[DFT-HSE06] Zn3PBr3 (Pm, monoclinic): theoretical smallest valence-to-conduction band separation at the same k-point = 2.76 eV